Computed values

When KMn₂SbSe (I4mm, tetragonal) is calculated with r²SCAN+rVV10, the hole mass in the heaviest direction is 22.5 mₑ, the holes' distance to the next band at their edge is 0.83 eV, the electrons' least distance to the next band, among the states near their edge is 0.07 eV and the holes' least distance to the next band, among the states near their edge is 0.72 eV.

When Li2Cd2AlP3 (Imm2) is calculated with r2SCAN, the hole mass in the heaviest direction is 2.67 mₑ, the holes' distance to the next band at their edge is 0.16 eV, the electrons' least distance to the next band, among the states near their edge is 0.65 eV, the holes' least distance to the next band, among the states near their edge is 0.07 eV and the mean mass of the heavier carrier is 0.40 mₑ.

We ran r2SCAN on Tl₂Ba₂O₅ (Pnma, orthorhombic) and found that its hole mass in the heaviest direction is 0.72 mₑ, its holes' distance to the next band at their edge is 0.57 eV, its electrons' least distance to the next band, among the states near their edge is 0.13 eV, its holes' least distance to the next band, among the states near their edge is 0.33 eV, its distance from the electrons' edge to the other spin's is 0.00 eV and its distance from the holes' edge to the other spin's is 0.00 eV.

We ran r²SCAN+rVV10 on LiYCu₄Te₄ (P2/m, monoclinic) and found that its hole mass in the heaviest direction is 1.51 mₑ, its holes' distance to the next band at their edge is 0.12 eV, its electrons' least distance to the next band, among the states near their edge is 1.08 eV, its holes' least distance to the next band, among the states near their edge is 0.05 eV and its limited density-of-states mass of the electrons is 0.53 mₑ.

We ran r²SCAN+rVV10 on alpha-Mg₃Sb₂ and found that its hole mass in the heaviest direction is 1.08 mₑ, its holes' distance to the next band at their edge is 0.42 eV, its electrons' least distance to the next band, among the states near their edge is 0.95 eV, its holes' least distance to the next band, among the states near their edge is 0.33 eV and its limited density-of-states mass of the electrons is 0.69 mₑ. In the lab, it shows a hole mass of 0.57 m_e (approximate).

When CdInAlTe₄ (I4̄, tetragonal) is calculated with r²SCAN+rVV10, the hole mass in the heaviest direction is 0.68 mₑ, the holes' distance to the next band at their edge is 0.00 eV, the electrons' least distance to the next band, among the states near their edge is 0.85 eV, the holes' least distance to the next band, among the states near their edge is 0.00 eV, the distance from the electrons' edge to the other spin's is 0.00 eV and the distance from the holes' edge to the other spin's is 0.00 eV.

When PbSbO₂Br (Cmcm, orthorhombic) is calculated with r²SCAN+rVV10, the hole mass in the heaviest direction is 1.81 mₑ, the holes' distance to the next band at their edge is 0.38 eV, the electrons' least distance to the next band, among the states near their edge is 0.36 eV and the holes' least distance to the next band, among the states near their edge is 0.00 eV.

When YP₁₂I₃ (P1̄, triclinic) is calculated with r²SCAN+rVV10 (remark: or more), the hole mass in the heaviest direction is 50 mₑ.

We ran r2SCAN on BaTeO3 (R3m) and found that its hole mass in the heaviest direction is 1.98 mₑ, its holes' distance to the next band at their edge is 1.72 eV, its electrons' least distance to the next band, among the states near their edge is 0.00 eV, its holes' least distance to the next band, among the states near their edge is 1.64 eV, its distance from the electrons' edge to the other spin's is 0.00 eV and its distance from the holes' edge to the other spin's is 0.00 eV.

When BaZn2P2 (P-3m1) is calculated with r2SCAN, the hole mass in the heaviest direction is 0.71 mₑ, the holes' distance to the next band at their edge is 0.00 eV, the electrons' least distance to the next band, among the states near their edge is 1.18 eV, the holes' least distance to the next band, among the states near their edge is 0.00 eV, the distance from the electrons' edge to the other spin's is 0.00 eV and the distance from the holes' edge to the other spin's is 0.00 eV.

We ran r2SCAN on Li2BeSiTe4 (I-4) and found that its hole mass in the heaviest direction is 0.65 mₑ, its holes' distance to the next band at their edge is 0.26 eV, its electrons' least distance to the next band, among the states near their edge is 0.97 eV and its holes' least distance to the next band, among the states near their edge is 0.19 eV.

We ran r²SCAN+rVV10 on InGaPS (P3̄m1, trigonal) and found that its hole mass in the heaviest direction is 2.05 mₑ, its holes' distance to the next band at their edge is 0.64 eV, its electrons' least distance to the next band, among the states near their edge is 0.93 eV, its holes' least distance to the next band, among the states near their edge is 0.46 eV, its distance from the electrons' edge to the other spin's is 0.00 eV and its distance from the holes' edge to the other spin's is 0.00 eV.

We ran r²SCAN+rVV10 on MnSbTe₂Br (P3m1, trigonal) and found that its hole mass in the heaviest direction is 15.63 mₑ, its holes' distance to the next band at their edge is 0.38 eV, its electrons' least distance to the next band, among the states near their edge is 0.19 eV and its holes' least distance to the next band, among the states near their edge is 0.21 eV.

When NbSbO₄Cl₂ (Pm, monoclinic) is calculated with r²SCAN+rVV10 (remark: or more), the hole mass in the heaviest direction is 50 mₑ.

When SrAl₂P₂ (P6₃/mmc, hexagonal) is calculated with r²SCAN+rVV10, the hole mass in the heaviest direction is 0.58 mₑ, the holes' distance to the next band at their edge is 1.58 eV, the electrons' least distance to the next band, among the states near their edge is 0.00 eV, the holes' least distance to the next band, among the states near their edge is 1.39 eV, the mean mass of the heavier carrier is 0.38 mₑ and the contrast between the electrons' and the holes' directions is 51.7.

When KFeS₂ (C2/c, monoclinic) is calculated with r2SCAN, the hole mass in the heaviest direction is 6.11 mₑ, the holes' distance to the next band at their edge is 0.35 eV, the electrons' least distance to the next band, among the states near their edge is 0.04 eV and the holes' least distance to the next band, among the states near their edge is 0.21 eV.

When TlReO₄ (I4₁/a, tetragonal) is calculated with r2SCAN, the hole mass in the heaviest direction is 2.55 mₑ, the holes' distance to the next band at their edge is 0.78 eV, the electrons' least distance to the next band, among the states near their edge is 0.36 eV, the holes' least distance to the next band, among the states near their edge is 0.34 eV, the distance from the electrons' edge to the other spin's is 0.00 eV and the distance from the holes' edge to the other spin's is 0.00 eV.

When KCuO (Cmcm, orthorhombic) is calculated with r2SCAN (remark: or more), the hole mass in the heaviest direction is 50 mₑ.

When Zn₂ZrO₄ (R3̄m, rhombohedral) is calculated with r²SCAN+rVV10, the hole mass in the heaviest direction is 15.28 mₑ, the holes' distance to the next band at their edge is 0.00 eV, the electrons' least distance to the next band, among the states near their edge is 0.18 eV and the holes' least distance to the next band, among the states near their edge is 0.00 eV.

When PbCrSe₂ (Cmcm, orthorhombic) is calculated with r2SCAN, the hole mass in the heaviest direction is 1.72 mₑ, the holes' distance to the next band at their edge is 0.50 eV, the electrons' least distance to the next band, among the states near their edge is 0.26 eV and the holes' least distance to the next band, among the states near their edge is 0.00 eV.

We ran r2SCAN on LiCdBO₃ (P6̄, hexagonal) and found that its hole mass in the heaviest direction is 2.58 mₑ, its holes' distance to the next band at their edge is 0.60 eV, its electrons' least distance to the next band, among the states near their edge is 2.14 eV, its holes' least distance to the next band, among the states near their edge is 0.41 eV, its distance from the electrons' edge to the other spin's is 0.00 eV and its distance from the holes' edge to the other spin's is 0.00 eV.

We ran r2SCAN on PbGeO₃ (R3̄, rhombohedral) and found that its hole mass in the heaviest direction is 1.30 mₑ, its holes' distance to the next band at their edge is 0.93 eV, its electrons' least distance to the next band, among the states near their edge is 0.69 eV and its holes' least distance to the next band, among the states near their edge is 0.76 eV.

When NaCa₃Ag₂P₃ (Amm2, orthorhombic) is calculated with r2SCAN, the hole mass in the heaviest direction is 1.18 mₑ, the holes' distance to the next band at their edge is 0.51 eV, the electrons' least distance to the next band, among the states near their edge is 0.58 eV, the holes' least distance to the next band, among the states near their edge is 0.44 eV and the mean mass of the heavier carrier is 0.27 mₑ.

When V2O5 (C2/m) is calculated with r²SCAN+rVV10, the hole mass in the heaviest direction is 14.11 mₑ, the holes' distance to the next band at their edge is 0.39 eV, the electrons' least distance to the next band, among the states near their edge is 0.01 eV, the holes' least distance to the next band, among the states near their edge is 0.09 eV and the mean electron mass within the layers is 3.16 mₑ.